First-principles data

With DFT (PBEsol), we obtain for Sc3MgO (Pm-3m, No. 221) (remark: without LO-TO splitting) a highest zone-center phonon of 420 cm⁻¹.
With DFT-LDA, we obtain for PdTeSe (P21/c, No. 14) (-0.8% [010] uniaxial strain) a density of states within about 0.4 eV of the Fermi level of 0.497 states/eV per atom.
With r2SCAN meta-GGA, we obtain for MoCo5RhGa (Pmmm) (remark: doubtful) a magnetic moment of 0.69 μB per atom.
Calculations on Ti2RuB2 (P4/mbm) with optB86b-vdW yield a density of states within about 0.2 eV of the Fermi level of 0.213 states/eV per atom.
Calculations on CaLaCu (Cmcm, No. 63) with WC yield a volume of 28.5 Å³ per atom.
Calculations on TaMo3 (P4/mmm, No. 123) with PET-OMAD-S (machine-learned potential) yield a shear modulus (Hill average) of 83.98 GPa, a Young's modulus (Hill average) of 225.5 GPa, an elastic constant C11 of 398.2 GPa, an elastic constant C12 of 160.6 GPa, an elastic constant C13 of 160.4 GPa and an elastic constant C33 of 389.4 GPa.
With EV93, we obtain for Cs2MgI4 (I4/mmm, No. 139) an electron effective mass of 0.50 electron masses.
With DFT (PBEsol), we obtain for Mg3MoAs4 (Pmn21, No. 31) (remark: doubtful) a mean electronic relative permittivity of 14.45 and a long-wavelength refractive index (mean over directions) of 3.801.
With MACE-MPA-0 (machine-learned potential), we obtain for BaLuO6I (P312, No. 149) (+1% equibiaxial strain in (0001)) (remark: without LO-TO splitting) a highest zone-center phonon of 658 cm⁻¹.
With WC, we obtain for KNaLiVSe4 (I-4, No. 82) a formation energy of -0.99 eV per atom.
Calculations on BaGa2Ge2 (I4/mmm, No. 139) with HSE06 hybrid DFT yield an elastic constant C33 of 52.66 GPa, an elastic constant C44 of 12.17 GPa, a Poisson's ratio (Hill average) of 0.360, a longitudinal speed of sound in a polycrystal of 3.315 km/s, a transverse speed of sound in a polycrystal of 1.550 km/s and an elastic Debye temperature of 181.0 K.
Calculations on AgCuAsO4 (I-4) with PBEsol+DMFT yield a computed band gap of 2.18 eV.